| crystal | case | method | Hf-N internuclear distance to the outgoing ligand in the undissociated reactant [Å] | total Wiberg-Mayer bond index to the leaving ligand | inverse compliance constant of the breaking bond [N/m] | Σq_Bader over the atoms of the leaving ligand, reactant state [e] | vertical electronic dissociation energy (unrelaxed fragments) [kJ mol⁻¹] |
|---|---|---|---|---|---|---|---|
| gas-phase reaction HfCl4(NCMe) → HfCl4 + MeCN | NCMe: acetonitrile | PBE0-D3(BJ) | 2.360 | 0.33 | 79 | 0.05 | 103 |